Calculated properties

Crystal; Space group; Functional; Calculated band gap [eV]
LuWB₄; P6/mmm, hexagonal; DFT-HSE06; 0.00